With our DFT code (PBEsol), we obtain for HfO2: the (−111) surface of monoclinic HfO2 with 2 F, 2 N, 1 O and 1 H added, structure 0f0db5 an E − E_initial of -8.61 eV.

Calculations on an interstitial He atom in niobium vanadium tin germanide (Nb4VSn2Ge) (I4/mcm, tetragonal) with DFT-r2SCAN yield an interstitial helium binding energy of -3.38 eV, a change in cell volume induced by one extra helium atom of 6.6 Å3 and a change in total magnetization of the cell upon insertion of one He atom of 0.00 μB.

With DFT-r2SCAN, we obtain for perovskite KMgH3 a density of 1.73 g/cm³, an E_compound − E_competing phases of -17 meV atom⁻¹ and a cohesion energy of 2.27 eV/atom.

Calculations on the Mg impurity in GaN with VASP (HSE06 on PBE+U geometries) yield a log₁₀ of the hole capture coefficient C_p of -4.39 cm³/s and an electron capture coefficient (radiative) of 1.07 10⁻¹³ cm³/s.

Calculations on thallium fluoride (TlF) (Pbcm, orthorhombic) with vdW-DF-cx yield a net magnetization of 0.00 Bohr magnetons per atom.

With r²SCAN+rVV10, we obtain for RbCdBr3 (Pnma) a volume of 30.7 Å^3/atom.

With DFT-r2SCAN, we obtain for the (110) surface of θ-CuAl2 (I4/mcm) a surface energy γ of 1.17 J/m².

Calculations on the (12-30) surface plane of potassium molybdenum selenide (KMo3Se3) (P63/m, hexagonal) with DFT-PBE (remark: perhaps lowered by a distortion) yield a surface energy γ of 0.17 J/m².

With DFT-PBEsol, we obtain for GaInAs2 strained by −1% and capped with GaInAsSb, cation layer first a strain magnitude in the barrier of 4.59 %.

With DFT-PBE, we obtain for CsRh2P2 (I4/mmm) a net magnetization of 0.00 Bohr magnetons per atom.

Calculations on zinc-doped InAs with a dopant concentration of 10^20.37 cm⁻³, annealed at 400 °C after growth at 700 °C, an anion share of 1 and a hydrogen partial pressure of 10^−1 bar with VASP (PBEsol) yield a log₁₀ of the hole density in cm⁻³ of 20.36, an acceptor level above the valence band maximum of 0.0153 eV and a chemical-potential supersaturation of 0.0210 eV.

Calculations on In2O3: In2O3 with 4 O added, in charge state −2, structure 76ef74 with our DFT code (PBEsol) yield an E − E_initial of -0.40 eV.